Simulation summary

HSE06 gives Ba4SbTe2I (P2/m) a calculated band gap of 0.9 eV.
r2SCAN+rVV10 gives PrTeI (Pmmn, #59) (remark: 4f levels left out) a calculated band gap of 0.7 eV.